Computed values

Mo4WTa (space group Cmmm) / PBEsol / K0 278 GPa
Si5Ge3Sn2 (space group Imm2), neutral Ge vacancy (site 3 of 3), 30-atom cell, from the pure elements / LDA (remark: doubtful: it includes the strain energy of another functional's geometry) / energy of formation 3.22 eV